Calculated properties

formula & symmetry & system & theory & remark & result & measured \\
\hline
BeHgGe₂P₄ & I4̄, #82 & - & PET-OMAD-S (machine-learned potential) & - & V/N 20 Å³ per atom & - \\
delta-MoC & - & - & MS2 & - & E_f 0.2 eV atom⁻¹ & MoC (phase not stated): formation enthalpy = -8.368 kJ/mol (298 K) \\
V₄CdO₁₀ & Amm2, #38 & -0.75% strain applied along the [001] axis & DFT-r2SCAN & - & longest Cd–X distance (X = first-shell neighbor) 2.209 Å; ⟨ε⊥⟩ 0.098 % & - \\
K₂TaNbO₆ & Cm, #8 & - & WC & - & electron effective mass 0.54 m_e & - \\
Re₂IrNi₃Ga₂ & P4̄m2, #115 & - & SevenNet-l3i5 (machine-learned potential) & doubtful: it relaxed to a cell whose proportions differ from the given one's by over 8% & polycrystalline shear modulus in the Voigt-Reuss-Hill approximation 42.94 GPa; modulus of elasticity (Hill average) 121.5 GPa; elastic stiffness coefficient c11 261.4 GPa; elastic stiffness coefficient c12 243.7 GPa; elastic stiffness coefficient c13 204.7 GPa; elastic stiffness coefficient c33 322.5 GPa & - \\
FeSi & P21/c & - & SevenNet-l3i5 (machine-learned potential) & - & V/N 11 Å³ per atom & - \\
W₃FeCo₄ & I4/mmm, #139 & - & DFT-PBEsol & - & N(E) within ~0.4 eV of EF 0.855 states/eV per atom; polycrystalline shear modulus in the Voigt-Reuss-Hill approximation 137.8 GPa; modulus of elasticity (Hill average) 356.9 GPa; maximum zone-centre phonon frequency ω_max of the modelled cell 271.3 cm^-1; maximum site-projected spin moment 1.849 Bohr magnetons; Voigt-Reuss-Hill Poisson ratio ν_VRH 0.295 & - \\
Ga₂Te₂S₃ & C2/m, #12 & - & r2SCAN+rVV10 & doubtful & directionally averaged hole effective mass (harmonic mean) 0.226 m_e & - \\
Cu6InSn & P-6m2 & - & DFT-PBEsol & - & N(E) within ~0.2 eV of EF 0.305 states/eV per atom & - \\
WTi₂Mo₂C₅ & R3m, #160 & - & PET-OMat-S (machine-learned potential) & - & V/N 10 Å³ per atom & - \\
Hf₃Mn₂Ag & P4/mmm, #123 & - & DFT (LDA) & - & N(E) within ~0.2 eV of EF 0.767 states/eV per atom; polycrystalline shear modulus in the Voigt-Reuss-Hill approximation 50.76 GPa; modulus of elasticity (Hill average) 137.8 GPa; elastic stiffness coefficient c11 292.2 GPa; elastic stiffness coefficient c12 86.54 GPa; elastic stiffness coefficient c13 120.0 GPa & - \\
In₃GaAl₃P₇ & R3m, #160 & - & DFT-PBEsol & doubtful & electron effective mass 0.14 m_e & - \\